monoclinic HfO2 in P21/c, C on O's site next to Lu on Hf's site, charge +2, spin 1/2, on the O site with 3 Hf at a mean 2.08 Å, about C1 symmetry, nucleus: Hf with 6 O at 2.03 to 2.28 Å and 1 C at 2.50 Å, 2.5 Å from the atom with the most spin by DD-PBE0 on HSE06 geometries (remark: the isotropic part lacks core polarization) -> ¹⁷⁷Hf isotropic hyperfine parameter a_iso 63.6 MHz, dipolar ¹⁷⁷Hf hyperfine coupling constant T (A∥ = a_iso + 2T) 6.64 MHz